First-principles data

We ran HISS on trivalent Ge center back-bonded to two Ge atoms and one O atom near the Ge(001)/Al2O3 interface (0.9 Å into the Ge from interface 1, the upper (001) face of Ge against Al2O3, total charge 0, reaction: Ge• + HF → Ge-F + H) (remark: one path at one site in one model; the released atom ends up bonded, not free; the products have a lower arrangement; not checked against measurements) and found that its energy of the final state relative to the neutral dangling bond alone and HF in the gas is -0.47 eV.